DFT results

When interstitial F in amorphous InGaZnO4 (cooled at 270 K/ps) (at a site where it rests at charge -1 as a fluoride ion, with F bonded to Zn at 2.02 Å, Zn at 2.16 Å, In at 2.22 Å, Fermi level at the conduction band minimum, against ½F2) is calculated with hybrid DFT (HSE06) (remark: a learned potential made the glass; not checked against measurements; one site in one model), the ΔEf (charge -1) is -3.05 eV. When HfNCl2 adsorbed on the Hf/N-terminated HfN(100) surface is calculated with RPBE//rev-vdW-DF2 (remark: the same calculation in rev-vdW-DF2 missed its lab check; the program warned about an electronic state), the E_form using solid Hf and HCl, NH3 and H2 gases as references is -4.29 eV. When AlH2Cp adsorbed on Al-terminated θ-CuAl2(001) is calculated with rev-vdW-DF2 (remark: this method missed its lab check), the formation energy (against AlH2Cp(g)) is -1.75 eV and the ΔEf (vs. Al(s), CH4(g), H2(g)) is 4.83 eV. We ran DD-PBE0 on a-In-Zn-O (In:Zn = 1:1) containing an Cl_i defect (at a site where it rests at charge -1 as a chloride ion, with Cl bonded to In at 2.59 Å, Zn at 2.73 Å, Zn at 2.74 Å, In at 2.85 Å, Fermi level at the conduction band minimum, against ½Cl2) (remark: a learned potential made the glass; not checked against measurements; one site in one model) and found that its ΔEf (charge -1) is -0.85 eV. When Al(acac)Cl adsorbed on Al/Rh-terminated RhAl(110) (acac: acetylacetonate) is calculated with RPBE//rev-vdW-DF2 (remark: the same calculation in rev-vdW-DF2 missed its lab check), the E_form (ref. Al(s), CH4(g), H2O(g), HCl(g), H2(g)) is 3.45 eV. When F_O in amorphous In-Ga-Zn-O (In:Ga:Zn = 1:2:1) (substituting for O that had bonds to Zn (1.99 Å), In (2.16 and 2.23 Å) and Ga (2.18 Å), n-type limit (EF at CBM), ½F2 and ½O2 reservoirs) is calculated with DD-PBE0 (remark: a learned potential made the glass; not checked against measurements; one site in one model), the ΔEf (charge +1) is -0.63 eV. We ran hybrid DFT (HSE06) on interstitial F in a non-crystalline In-Ga-Zn mixed oxide (In:Ga:Zn = 3:2:1 by moles of metal) (site of a twofold-coordinated fluoride anion at charge -1, F–In and F–Zn distances of 2.07 and 2.11 Å respectively, Fermi energy at the conduction band edge, with respect to ½F2) (remark: a learned potential made the glass; not checked against measurements; one site in one model) and found that its ΔEf (charge -1) is -2.98 eV. We ran HSE06 (relaxed in HSE06) on the F_O defect in a-Ga-Zn-O (Ga/Zn = 1/2) (O site, pre-defect bonds 1.86/1.87 Å to Ga and 2.00 Å to Zn, EF = EC, vs. ½F2 and ½O2) (remark: a learned potential made the glass; not checked against measurements; one site in one model; includes a lasting rearrangement of the glass) and found that its ΔEf (charge -1) is 0.55 eV. When SiF adsorbed on the Ni/Si-terminated NiSi(111) surface is calculated with optB88-vdW//rev-vdW-DF2 (remark: the same calculation in rev-vdW-DF2 missed its lab check), the formation energy (gas-phase references: HF, SiH4, H2) is -1.97 eV. We ran RPBE//rev-vdW-DF2 on Ta(N(CH3)2)5(NH2) adsorbed on N-terminated ε-TaN(10-11) (remark: the same calculation in rev-vdW-DF2 missed its lab check; some starts fell apart, so it may be short-lived) and found that its E_form using solid Ta and CH4, NH3 and H2 gases as references is 12.12 eV. We ran r2SCAN+rVV10//rev-vdW-DF2 on SiClF adsorbed on Si/Ti-terminated Ti5Si3(0001) (remark: the same calculation in rev-vdW-DF2 missed its lab check; run without spin, with rev-vdW-DF2's change with spin added; the program warned about an electronic state) and found that its formation energy referenced to gas-phase HF, SiH4, HCl and H2 is -3.85 eV. We ran RPBE//rev-vdW-DF2 on SiHCH2CHCH2 adsorbed on the Co/Si-terminated CoSi(100) surface (remark: the same calculation in rev-vdW-DF2 missed its lab check) and found that its formation energy (gas-phase references: CH4, SiH4, H2) is 2.46 eV. When nitrogen vacancy (V_N) in the vicinity of the Si4O5N2/Si(001) interface (0.6 Å into the Si from interface 1, at a site bonded to 3 Si, Fermi level at the VBM of Si, against N2 molecules) is calculated with hybrid DFT (HSE06) (remark: one site in one model; the carrier is trapped on other atoms nearby; not checked against measurements), the ΔEf, charge state 0 is 2.78 eV. When CH3CH(CH)OH adsorbed on Co(0001) is calculated with r2SCAN+rVV10//rev-vdW-DF2 (remark: the same calculation in rev-vdW-DF2 missed its lab check), the formation energy (gas-phase references: CH4, H2O, H2) is 2.74 eV. When Mo(C6H6) on O-precovered Mo(110) (10.7 O/nm²) (slab area 1.12 × 10⁻¹⁴ cm² per cell) is calculated with optB88-vdW//rev-vdW-DF2 (remark: the same calculation in rev-vdW-DF2 missed its lab check on clean surfaces; the layer has a lower arrangement that the search missed), the ΔEf (vs. Mo(s), CH4(g), H2(g)) is 5.49 eV. When CH3CH2CHC/C54-TiSi2(131) (Si/Ti-terminated, axis convention a < b < c) is calculated with rev-vdW-DF2 (remark: this method missed its lab check), the ΔEf [CH4(g)/H2(g) reference] is 2.64 eV. We ran DD-PBE0 on an interstitial O2 molecule in amorphous In-Zn oxide (In:Zn = 1:2) (at a site beside a void where it rests at charge -1 as a superoxide ion, with O bonded to Zn at 2.08 Å, Zn at 2.15 Å, Zn at 2.49 Å, and O bonded to In at 2.22 Å, In at 2.47 Å, Fermi level at the conduction band minimum, against O2 gas) (remark: a learned potential made the glass; not checked against measurements, and a related check on crystals missed; without dispersion; one site in one model) and found that its ΔEf (charge -2) is -0.23 eV. When Cl on O's site in amorphous Ga-Zn oxide (Ga:Zn = 1:5) (at an O site originally bonded to Ga at 1.82 Å, Zn at 1.94 Å, Zn at 2.07 Å, Zn at 2.11 Å, Fermi level at the conduction band minimum, against ½Cl2 and ½O2) is calculated with DFT (r2SCAN) (remark: a learned potential made the glass; not checked against measurements; one site in one model; the ion has left its site, so it's more like an interstitial near a neutral vacancy), the ΔEf (charge -1) is 2.35 eV. We ran optB88-vdW//rev-vdW-DF2 on the CCCH(O)CHCH ring adsorbed on Ir(211) (remark: the same calculation in rev-vdW-DF2 missed its lab check) and found that its formation energy (gas-phase references: H2O, CH4, H2) is 5.64 eV. When Cl on O's site in amorphous In-Ga-Zn oxide (In:Ga:Zn = 4:2:3) (at an O site originally bonded to Zn at 2.08 Å, In at 2.11 Å, In at 2.18 Å, In at 2.21 Å, Fermi level at the conduction band minimum, against ½Cl2 and ½O2) is calculated with DD-PBE0 (remark: a learned potential made the glass; not checked against measurements; one site in one model), the ΔEf (charge +1) is 2.66 eV and the ΔEf (charge -1) is 3.72 eV. When Ru(cyclo[CH2CHCHCHCHCH])(C6H6) adsorbed on Ru(0001) is calculated with r2SCAN+rVV10//rev-vdW-DF2 (remark: the same calculation in rev-vdW-DF2 missed its lab check), the ΔEf (vs. Ru(s), CH4(g), H2(g)) is 11.15 eV. We ran hybrid DFT (HSE06) on one added water molecule (whole or as two hydroxyls) in amorphous Ga-Zn oxide (Ga:Zn = 5:1) (at a site beside a void where it rests at charge 0 as two hydroxyls, with O bonded to Ga at 1.90 Å, Ga at 1.93 Å, Zn at 2.18 Å, and O bonded to Ga at 1.89 Å, Fermi level at the conduction band minimum, against water vapour) (remark: a learned potential made the glass; not checked against measurements, and a related check on crystals missed; without dispersion; one site in one model; includes a lasting rearrangement of the glass) and found that its ΔEf (charge 0) is -0.60 eV. When Ga on Al's site near the interface of amorphous Al2O3 on amorphous InGaZn4O7 (2.0 Å into the amorphous Al2O3 from interface 1, at a site bonded to 4 O, Fermi level at the VBM of amorphous InGaZn4O7, against α-Ga and fcc Al) is calculated with hybrid DFT (HSE06) (remark: one site in one model; a hybrid's energy for a metal is a doubtful reference; not checked against measurements), the ΔEf, charge state 0 is 2.88 eV. When cyclo[CCCHCHCH] adsorbed on Al-terminated RuAl(100) precovered with 5.6 Cl per nm² (slab area 1.07 × 10⁻¹⁴ cm² per cell) is calculated with optB88-vdW//rev-vdW-DF2 (remark: the same calculation in rev-vdW-DF2 missed its lab check on clean surfaces; the layer rearranges into a higher form than its reference, and a lower one may exist; the search may have missed a lower arrangement of the layer), the ΔEf [CH4(g)/H2(g) reference] is 5.87 eV and the E_ads − E_ads(clean surface), positive if weaker is 0.46 eV. We ran DFT (r2SCAN) on molecular O2 trapped interstitially in an amorphous In/Ga/Zn oxide, In:Ga:Zn = 3:1:2 (EF = E_CBM, with respect to O2(g), site bordering a void, geometry at charge 0: spin-triplet O2, both O atoms without metal bonds) (remark: a learned potential made the glass; not checked against measurements, and a related check on crystals missed; without dispersion; one site in one model) and found that its ΔEf (charge 0) is 1.19 eV. When interstitial O in a non-crystalline In-Ga-Zn mixed oxide (In:Ga:Zn = 2:1:3 by moles of metal) (at a site where it rests at charge 0 as a peroxide ion, with O bonded to Zn at 1.95 Å, Zn at 2.13 Å, In at 2.24 Å, and O bonded to Zn at 2.02 Å, Ga at 2.16 Å, Zn at 2.47 Å, Fermi level at the conduction band minimum, against ½O2) is calculated with hybrid DFT (HSE06) (remark: a learned potential made the glass; not checked against measurements, and a related check on crystals missed; one site in one model; includes a lasting rearrangement of the glass), the ΔEf (charge -2) is -0.31 eV. We ran HISS on interstitial hydrogen near the interface between amorphous HfO2 and the underlying amorphous Al2O3 (0.8 Å from interface 2 in a-Al2O3, bonded to 1 O for q = +1 and to 2 Hf for q = -1, EF at the VBM of a-HfO2, relative to H2 molecules) (remark: one site in one model; not converged with the cell's size; not checked against measurements) and found that its ΔEf, charge state -1 is 4.26 eV. We ran r2SCAN+rVV10//rev-vdW-DF2 on N(ads) on TiSi(210) (Si termination, cell axes b < c < a) (remark: the same calculation in rev-vdW-DF2 missed its lab check) and found that its ΔEf [NH3(g)/H2(g) reference] is -0.29 eV. When SiHCl adsorbed on Mo/Si-terminated tetragonal MoSi2(110) is calculated with optB88-vdW//rev-vdW-DF2 (remark: the same calculation in rev-vdW-DF2 missed its lab check; some starts fell apart, so it may be short-lived), the formation energy (gas-phase references: SiH4, HCl, H2) is -1.78 eV. We ran hybrid DFT (HSE06) on N_O in amorphous In-Ga-Zn-O (In:Ga:Zn = 1:4:1) (O position with first-shell Ga at 1.85, 1.91, 2.01 Å in the undefected host, EF at the CB minimum, (1/2)N2 and (1/2)O2 as energy references) (remark: a learned potential made the glass; not checked against measurements, and a related check on crystals missed; a single hole may be bound too weakly; one site in one model) and found that its ΔEf (charge 0) is 4.40 eV. When Ta(CH2)(CH3) adsorbed on Al-terminated Al3Ta(110) is calculated with optB88-vdW//rev-vdW-DF2 (remark: the same calculation in rev-vdW-DF2 missed its lab check), the ΔEf (vs. Ta(s), CH4(g), H2(g)) is 2.06 eV. We ran hybrid DFT (HSE06) on V_O near the interfaces of a HfO2/SiO2 bilayer on Si(110) (3.5 Å into the amorphous HfO2 from interface 2, the first interface of SiO2 with HfO2, at a site bonded to 3 Hf, Fermi level at the VBM of Si, against O2 molecules) (remark: one site in one model; the defect moves or rebonds away from this site; not checked against measurements) and found that its ΔEf, charge state +1 is 4.50 eV.